Computed values

When a C atom (bonded to 2 C and N) of intact adsorbed aniline on bare zinc-blende ZnS(110) (surface coverage 0.82 nm⁻²) is calculated with r2SCAN ΔSCF on r2SCAN+rVV10 geometries (remark: not checked against measurements), the C 1s XPS chemical shift with respect to aniline in the gas phase (C bonded to N and 2 C) is 0.01 eV, the initial-state part of the C 1s shift (relative to C bonded to N and 2 C in gaseous aniline) is 1.41 eV and the final-state (screening) part of the C 1s shift (relative to C bonded to N and 2 C in gaseous aniline) is -1.40 eV.

We ran r2SCAN + T-matrix and Boltzmann transport on S on As's site in cubic BAs (space group F-43m) (neutral, 1 unpaired electron, 1e20 defects/cm³) (remark: this method missed its lab check; leaves out scattering by the defect's spin or reorientation) and found that its mode-averaged phonon scattering rate at 1.5 THz due solely to defect-induced mass disorder is 0.070 ns⁻¹, its mode-averaged phonon scattering rate at 2 THz due solely to defect-induced mass disorder is 0.22 ns⁻¹, its mode-averaged phonon scattering rate at 3 THz due solely to defect-induced mass disorder is 1.2 ns⁻¹, its mode-averaged phonon scattering rate at 4 THz due solely to defect-induced mass disorder is 4.4 ns⁻¹, its mode-averaged phonon scattering rate at 6 THz due solely to defect-induced mass disorder is 31 ns⁻¹ and its mode-averaged phonon scattering rate at 8 THz due solely to defect-induced mass disorder is 49 ns⁻¹.